AlGe8Sb (space group No. 31) by HSE06 → calculated minimum direct energy gap 0.73 eV
Sr4HfSb4 (space group No. 218) by HSE06 → calculated minimum direct energy gap 1.79 eV
hafnium oxide phosphate (space group No. 64) by HSE06 → calculated minimum direct energy gap 6.89 eV, calculated Eg (with SOC) 6.71 eV
Hg3Ta4O12 (space group No. 160) by HSE06 → calculated minimum direct energy gap 2.76 eV
Zn4H2SCl4 (space group I-4) by HSE06 → calculated minimum direct energy gap 5.30 eV, mass per unit volume 2.68 g/cc, decomposition energy (negative if stable) 53 meV per atom
CuTa3O8 (space group No. 189) by r2SCANh → calculated minimum direct energy gap 2.13 eV, calculated Eg (with SOC) 1.92 eV, mass per unit volume 9.18 g/cc, decomposition energy (negative if stable) 78 meV per atom
CsZnAuTe2 (space group No. 67) by HSE06 → calculated minimum direct energy gap 2.73 eV, calculated Eg (with SOC) 1.99 eV, mass per unit volume 6.01 g/cc, decomposition energy (negative if stable) 15 meV per atom
Ba3Al6Si2O16 (space group No. 5) by HSE06 → calculated minimum direct energy gap 6.13 eV, calculated Eg (with SOC) 6.03 eV
CaGeSe2 (space group No. 6) by r2SCAN+rVV10 → calculated minimum direct energy gap 0.95 eV
MgNiO2 (space group No. 166) by r2SCAN+U → calculated minimum direct energy gap 4.06 eV
BaAl9Bi2Sb7Te (space group No. 160) by r2SCANh → calculated minimum direct energy gap 1.41 eV, mass per unit volume 4.76 g/cc, decomposition energy (negative if stable) 58 meV per atom
MgSeS (space group No. 160) by HSE06+D3 → calculated minimum direct energy gap 1.44 eV, mass per unit volume 3.48 g/cc, decomposition energy (negative if stable) 214 meV per atom
Li3Ti4Ni4In3Sn (space group R3m) by HSE06 → calculated minimum direct energy gap 0.81 eV
AgZn2O(BO3) (space group No. 61) by HSE06 → calculated minimum direct energy gap 2.67 eV, mass per unit volume 4.81 g/cc, decomposition energy (negative if stable) 72 meV per atom
Bi2Ge4Se7 (space group No. 8) by HSE06 → calculated minimum direct energy gap 0.81 eV
Li5Ta3O10 (space group No. 2) by HSE06 → calculated minimum direct energy gap 5.50 eV, calculated Eg (with SOC) 5.49 eV